DFT results

* orthorhombic Fe5 Ni1 Pt4 (space group No. 47): EAM (force field) volume 12.5 Å³ per atom